Computed values

Hf2PSe2 (space group R-3m) / PBEsol + SOC / root-mean-square Fermi velocity: 0.69 ×10⁶ m/s / ω_log: 14 meV / root-mean-square phonon energy ħω_2 weighted by electron–phonon coupling: 19 meV / λ⟨(ħω)²⟩: 140 meV² / energy below which phonons contribute 50% of the EPC constant λ: 11 meV / energy of the highest-frequency phonon mode: 47 meV
Hg3HfSe2Cl6 (space group P21/c) / r2SCAN+rVV10 / average Hg vibrational frequency ω_av: 71 1/cm / average Hf vibrational frequency ω_av: 120 1/cm / average Se vibrational frequency ω_av: 169 1/cm / average Cl vibrational frequency ω_av: 161 1/cm
Ru2Sb3P (space group Pm), evaluated at temperature T = 600 K / r²SCAN / frequency below which phonons contribute 50% of κ_L: 75 1/cm / frequency below which phonons contribute 90% of κ_L: 154 1/cm
Y4Zr3O12 (space group P1) / r²SCAN / ν of the strongest IR band: 358 1/cm / integrated intensity of the strongest infrared absorption band: 2603 km/mol / combined IR intensity of all vibrational modes: 19954 km/mol / frequency of the highest polar LO mode: 718 1/cm
HfV2O6 (space group C2/m), evaluated at temperature T = 300 K / r2SCAN+U / phonon frequency at 50% of cumulative κ_lat (grain size 100 nm): 78 1/cm / phonon frequency at 90% of cumulative κ_lat (grain size 100 nm): 399 1/cm
Ba4Co3NbO12 (space group P1) / r2SCAN+U / maximum phonon frequency: 791 1/cm / frequency of the highest longitudinal optical (LO) mode at the Γ point: 790 1/cm / average phonon frequency: 333 1/cm / Debye temperature θ_D from the average phonon frequency: 639 K / max. phononic bandgap width: 58 1/cm / zero-point vibrational energy: 61.9 meV/atom
alpha-BeCl2, n-type carriers / HSE06 + SOC / thermoelectric power (TEP) at 300 K with doping of 1e+18 per cubic centimetre: -433 μV/K / thermoelectric power (TEP) at 300 K with doping of 1e+19 per cubic centimetre: -241 μV/K / thermoelectric power (TEP) at 300 K with doping of 1e+20 per cubic centimetre: -90 μV/K / thermoelectric power (TEP) at 300 K with doping of 1e+21 per cubic centimetre: -37 μV/K
SrCo6O11 (space group P63/mmc), evaluated at temperature T = 600 K / r2SCAN+U / median phonon MFP for thermal transport: 22 nm / median heat-carrier speed: 4.0 km/s / median lifetime of heat-carrying phonons: 4.6 ps
Cu4ZrS4 (space group I-42m) / r²SCAN / maximum Pockels coefficient r_max: 4.04 pm/V / maximum electro-optic figure of merit n³r: 93.0 pm/V / maximum n³r/ε with ε along the applied field: 9.58 pm/V
wurtzite-derived Mg2SbN3, N 1s, reference: TiN, in space group 225 / r²SCAN / binding energy below the valence band edge: 395.02 eV / BE shift: -2.15 eV / initial-state core-level shift: -3.01 eV / screening contribution to the core-level shift: 0.86 eV
Bi3SeI7 (space group P3m1) / r2SCAN+rVV10 / calculated min. direct gap: 2.35 eV / calculated E_g^SOC: 1.23 eV
Ba2NBr (space group R-3m), n-type carriers / r2SCAN + SOC (remark: The undoped crystal's own electrons and holes change the coefficient by 10 μV/K or more up to 10¹⁸ per cm³ at 900 K, and the second set's often at heavier doping and lower temperature too. Those values hang on the gap, and on giving electrons and holes the same relaxation time. r2SCAN usually makes a gap too narrow. HSE06 gives these bands a gap of 1.90 eV) / thermoelectric power (TEP) at 900 K with doping of 1e+18 per cubic centimetre: -662 μV/K / thermoelectric power (TEP) at 900 K with doping of 1e+19 per cubic centimetre: -478 μV/K / thermoelectric power (TEP) at 900 K with doping of 1e+20 per cubic centimetre: -283 μV/K / thermoelectric power (TEP) at 900 K with doping of 1e+21 per cubic centimetre: -112 μV/K